1. Ba2CdS3 in Pnma: hybrid DFT (HSE06) theoretical band gap 3.16 eV
2. IrAu<sub>8</sub> in I4/mmm, (110) face: DFT (r2SCAN) surface energy per unit area 1.09 J/m2